Calculated properties

compound & system & functional & remark & mixing energy relative to isostructural WSe$_2$ and WS$_2$ sheets [meV per atom] \\
\hline
W3Se4S2 & sheet & GFN1-xTB (tight binding) & doubtful: the cell and its end members may not have kept one structure & -7.742 \\